Computed values

Zr5GeSb3 (No. 193), r2SCAN-relaxed structure; HSE06; product of bulk resistivity and electron mean free path for current along a, with constant mean free path: 32.4 ×10⁻¹⁶ Ω m²; c-axis ρ₀λ figure of merit in the constant-mean-free-path approximation: 17.6 ×10⁻¹⁶ Ω m²; resistivity times electron mean free path (same λ for all states, from the directional mean of the conductivity): 25.3 ×10⁻¹⁶ Ω m²
LuPtGa (Pnma), r2SCAN structure, axes b < a < c; HSE06; product of bulk resistivity and electron mean free path for current along a, with constant mean free path: 11.1 ×10⁻¹⁶ Ω m²; ρ₀λ product along b (constant mean free path approximation): 14.0 ×10⁻¹⁶ Ω m²; c-axis ρ₀λ figure of merit in the constant-mean-free-path approximation: 22.9 ×10⁻¹⁶ Ω m²; resistivity times electron mean free path (same λ for all states, from the directional mean of the conductivity): 14.6 ×10⁻¹⁶ Ω m²
MgZn2-type LuOs2, r2SCAN-relaxed structure; r2SCAN + SOC; product of bulk resistivity and electron mean free path for current along a, with constant mean free path: 19.2 ×10⁻¹⁶ Ω m²; c-axis ρ₀λ figure of merit in the constant-mean-free-path approximation: 7.76 ×10⁻¹⁶ Ω m²; resistivity times electron mean free path (same λ for all states, from the directional mean of the conductivity): 12.9 ×10⁻¹⁶ Ω m²
KAu4Sn6 (Fddd), r2SCAN structure, axes a < b < c; r2SCAN; product of bulk resistivity and electron mean free path for current along a, with constant mean free path: 22.1 ×10⁻¹⁶ Ω m²; ρ₀λ product along b (constant mean free path approximation): 19.4 ×10⁻¹⁶ Ω m²; c-axis ρ₀λ figure of merit in the constant-mean-free-path approximation: 59.6 ×10⁻¹⁶ Ω m²; resistivity times electron mean free path (same λ for all states, from the directional mean of the conductivity): 26.4 ×10⁻¹⁶ Ω m²
MoNiP2 (P63/mmc), r2SCAN structure; LAK; product of bulk resistivity and electron mean free path for current along a, with constant mean free path: 23.3 ×10⁻¹⁶ Ω m²; c-axis ρ₀λ figure of merit in the constant-mean-free-path approximation: 21.7 ×10⁻¹⁶ Ω m²; resistivity times electron mean free path (same λ for all states, from the directional mean of the conductivity): 22.7 ×10⁻¹⁶ Ω m²
TaNiB2 (No. 62), r²SCAN geometry, b < a < c setting; r2SCAN; product of bulk resistivity and electron mean free path for current along a, with constant mean free path: 14.9 ×10⁻¹⁶ Ω m²; ρ₀λ product along b (constant mean free path approximation): 20.9 ×10⁻¹⁶ Ω m²; c-axis ρ₀λ figure of merit in the constant-mean-free-path approximation: 52.4 ×10⁻¹⁶ Ω m²; resistivity times electron mean free path (same λ for all states, from the directional mean of the conductivity): 22.4 ×10⁻¹⁶ Ω m²
CaCu4Al8 (No. 139), r2SCAN-relaxed structure; r2SCAN; product of bulk resistivity and electron mean free path for current along a, with constant mean free path: 18.7 ×10⁻¹⁶ Ω m²; c-axis ρ₀λ figure of merit in the constant-mean-free-path approximation: 19.1 ×10⁻¹⁶ Ω m²; resistivity times electron mean free path (same λ for all states, from the directional mean of the conductivity): 18.8 ×10⁻¹⁶ Ω m²
HfCoAs (No. 62), r²SCAN geometry, b < a < c setting; HSE06 (remark: its Fermi surface is small, so slight doping could change this greatly); product of bulk resistivity and electron mean free path for current along a, with constant mean free path: 335 ×10⁻¹⁶ Ω m²; ρ₀λ product along b (constant mean free path approximation): 154 ×10⁻¹⁶ Ω m²; c-axis ρ₀λ figure of merit in the constant-mean-free-path approximation: 302 ×10⁻¹⁶ Ω m²; resistivity times electron mean free path (same λ for all states, from the directional mean of the conductivity): 235 ×10⁻¹⁶ Ω m²
B19 MoRh (No. 51); r2SCAN + SOC (remark: not checked against measurements; the phonons aren't converged; the lattice has imaginary phonons at 295 K in one or more functionals); product of bulk resistivity and electron mean free path for current along a, with constant mean free path: 7.05 ×10⁻¹⁶ Ω m²; ρ₀λ product along b (constant mean free path approximation): 5.28 ×10⁻¹⁶ Ω m²; c-axis ρ₀λ figure of merit in the constant-mean-free-path approximation: 7.52 ×10⁻¹⁶ Ω m²; direction-averaged ρ₀λ product (constant mean free path approximation): 6.46 ×10⁻¹⁶ Ω m²
Zr2PdH2 (I4/mmm), r2SCAN structure; LAK; product of bulk resistivity and electron mean free path for current along a, with constant mean free path: 9.07 ×10⁻¹⁶ Ω m²; c-axis ρ₀λ figure of merit in the constant-mean-free-path approximation: 9.50 ×10⁻¹⁶ Ω m²; resistivity times electron mean free path (same λ for all states, from the directional mean of the conductivity): 9.21 ×10⁻¹⁶ Ω m²
B2 OsSi, r2SCAN-relaxed structure; r2SCAN + SOC; ρλ at constant λ: 22.3 ×10⁻¹⁶ Ω m²
L12 TiPd3, r2SCAN-relaxed structure; r2SCAN; ρλ at constant λ: 31.4 ×10⁻¹⁶ Ω m²
ZrBe2 (No. 191); r2SCAN (remark: not checked against measurements; the lattice has imaginary phonons at 295 K in one or more functionals); product of bulk resistivity and electron mean free path for current along a, with constant mean free path: 12.4 ×10⁻¹⁶ Ω m²; c-axis ρ₀λ figure of merit in the constant-mean-free-path approximation: 6.80 ×10⁻¹⁶ Ω m²; direction-averaged ρ₀λ product (constant mean free path approximation): 9.74 ×10⁻¹⁶ Ω m²
LaAl2Ge2 (No. 164), r2SCAN-relaxed structure; HSE06; product of bulk resistivity and electron mean free path for current along a, with constant mean free path: 13.5 ×10⁻¹⁶ Ω m²; c-axis ρ₀λ figure of merit in the constant-mean-free-path approximation: 72.7 ×10⁻¹⁶ Ω m²; resistivity times electron mean free path (same λ for all states, from the directional mean of the conductivity): 18.6 ×10⁻¹⁶ Ω m²
BaPt5 (P6/mmm), r2SCAN structure; LAK; product of bulk resistivity and electron mean free path for current along a, with constant mean free path: 17.4 ×10⁻¹⁶ Ω m²; c-axis ρ₀λ figure of merit in the constant-mean-free-path approximation: 10.4 ×10⁻¹⁶ Ω m²; resistivity times electron mean free path (same λ for all states, from the directional mean of the conductivity): 14.2 ×10⁻¹⁶ Ω m²
MgIn3 (No. 221); LAK (remark: not checked against measurements); ρλ at constant λ: 9.45 ×10⁻¹⁶ Ω m²
ScCu4Sn (No. 216), r2SCAN-relaxed structure; LAK (remark: the lattice has imaginary phonons at 295 K in one or more functionals); ρλ at constant λ: 13.1 ×10⁻¹⁶ Ω m²
Zr2Al3 (Fdd2), r2SCAN structure, axes c < a < b; r2SCAN; product of bulk resistivity and electron mean free path for current along a, with constant mean free path: 22.1 ×10⁻¹⁶ Ω m²; ρ₀λ product along b (constant mean free path approximation): 28.5 ×10⁻¹⁶ Ω m²; c-axis ρ₀λ figure of merit in the constant-mean-free-path approximation: 14.0 ×10⁻¹⁶ Ω m²; resistivity times electron mean free path (same λ for all states, from the directional mean of the conductivity): 19.8 ×10⁻¹⁶ Ω m²
LuRuB2 (No. 62), r²SCAN geometry, b < a < c setting; r2SCAN + SOC; product of bulk resistivity and electron mean free path for current along a, with constant mean free path: 25.1 ×10⁻¹⁶ Ω m²; ρ₀λ product along b (constant mean free path approximation): 22.0 ×10⁻¹⁶ Ω m²; c-axis ρ₀λ figure of merit in the constant-mean-free-path approximation: 25.5 ×10⁻¹⁶ Ω m²; resistivity times electron mean free path (same λ for all states, from the directional mean of the conductivity): 24.1 ×10⁻¹⁶ Ω m²
LiBi (No. 123); LAK (remark: not checked against measurements); product of bulk resistivity and electron mean free path for current along a, with constant mean free path: 8.41 ×10⁻¹⁶ Ω m²; c-axis ρ₀λ figure of merit in the constant-mean-free-path approximation: 16.4 ×10⁻¹⁶ Ω m²; direction-averaged ρ₀λ product (constant mean free path approximation): 10.0 ×10⁻¹⁶ Ω m²
CaNi2Ge2 (No. 139), r2SCAN-relaxed structure; r2SCAN; product of bulk resistivity and electron mean free path for current along a, with constant mean free path: 9.04 ×10⁻¹⁶ Ω m²; c-axis ρ₀λ figure of merit in the constant-mean-free-path approximation: 11.7 ×10⁻¹⁶ Ω m²; resistivity times electron mean free path (same λ for all states, from the directional mean of the conductivity): 9.79 ×10⁻¹⁶ Ω m²
La2Al3Ge4 (No. 64), r2SCAN-relaxed structure, a < c < b; LAK; product of bulk resistivity and electron mean free path for current along a, with constant mean free path: 17.5 ×10⁻¹⁶ Ω m²; ρ₀λ product along b (constant mean free path approximation): 50.2 ×10⁻¹⁶ Ω m²; c-axis ρ₀λ figure of merit in the constant-mean-free-path approximation: 33.7 ×10⁻¹⁶ Ω m²; resistivity times electron mean free path (same λ for all states, from the directional mean of the conductivity): 28.1 ×10⁻¹⁶ Ω m²
Li2La2Ge3 (Cmcm), r2SCAN structure, axes a < c < b; r2SCAN; product of bulk resistivity and electron mean free path for current along a, with constant mean free path: 59.3 ×10⁻¹⁶ Ω m²; ρ₀λ product along b (constant mean free path approximation): 167 ×10⁻¹⁶ Ω m²; c-axis ρ₀λ figure of merit in the constant-mean-free-path approximation: 57.3 ×10⁻¹⁶ Ω m²; resistivity times electron mean free path (same λ for all states, from the directional mean of the conductivity): 74.4 ×10⁻¹⁶ Ω m²
Rh; r2SCAN (VASP) (remark: not checked against measurements); ρλ at constant λ: 3.26 ×10⁻¹⁶ Ω m²